formula, symmetry, case, method, remark, surface energy [J/m2]
ScY2Ge2(100) surface, "P4/mbm, no. 127", d_slab = 10.9 Å, vdW-DF3-opt1, doubtful: it includes the strain energy of another functional's geometry, 1.7
InRh4Se8(001) surface, "F-43m, no. 216", d_slab = 10.5 Å, HSE06, doubtful: it includes the strain energy of another functional's geometry, 0.3
TaW3Mo8, Immm, "(001) surface, 9.4 Å film", WC, doubtful: it includes the strain energy of another functional's geometry, 3.8
ordered NaCl0.8Br0.2(110) surface, "C2/m, no. 12", d_slab = 7.6 Å, HSE06, -, 0.4
AuAg2Sn, I-4m2, "(100) surface, 6.5 Å film", MACE-MPA-0 (machine-learned potential), -, 0.6
Cu3Pd2Y2(001) surface, "C2/m, no. 12", d_slab = 11.8 Å, LDA, doubtful: it includes the strain energy of another functional's geometry, 1.8
GaCu2LaGe(100) surface, "P4/nmm, no. 129", d_slab = 8.4 Å, HSE06, doubtful: it includes the strain energy of another functional's geometry, 1.4
AuMgSr(001) surface, "Pnma, no. 62", d_slab = 4.5 Å, r²SCAN, -, 0.6
Fe3As(0001) surface, "P6_3/mmc, no. 194", d_slab = 6.3 Å, BEEF-vdW, doubtful: it includes the strain energy of another functional's geometry, 1.4
GaAl4PSb4, Imm2, "(100) surface, 4.3 Å film", PET-MAD-S 1.6 (machine-learned potential), -, 0.5
Mn2NbZr(110) surface, "Fm-3m, no. 225", d_slab = 6.5 Å, GGA-PBEsol, -, 2.5
InAg2MgBa(100) surface, "I-4m2, no. 119", d_slab = 4.5 Å, PET-MAD-S 1.6 (machine-learned potential), -, 0.7